AlGa₅N₆ (space group No. 8) (+4.5% biaxial strain in the (100) plane, other dimensions held) was studied in PET-MAD-S 1.6 (machine-learned potential), where its strain-induced change in total energy equals 60.11 meV/atom and its mean in-plane stress (negative in compression) equals 17.45 GPa.

wurtzite MgTe (-1% biaxial strain in the (0001) plane) was studied in DFT-LDA, where its strain-induced change in total energy equals 1.365 meV/atom and its mean in-plane stress (negative in compression) equals -0.652 GPa.

Within PET-OMat-S+D3(BJ) (machine-learned potential), GaIn₃N₆Sc₂ (space group No. 8) (-2% biaxial strain in the (100) plane) is found to have a strain-induced change in total energy of 9.844 meV/atom and a mean in-plane stress (negative in compression) of -7.126 GPa.

ordered W₀.₆Mo₀.₄ (space group No. 69) (+2% biaxial strain in the (001) plane, other dimensions held) was studied in PET-OMat-S (machine-learned potential), where its strain-induced change in total energy equals 23.99 meV/atom and its mean in-plane stress (negative in compression) equals 11.40 GPa.